CH/Ru(10-11) adsorption system by rev-vdW-DF2 → smallest bond length between C of the adsorbate and Ru of the surface 2.11 angstrom, adsorbate C–H bond length 1.11 angstrom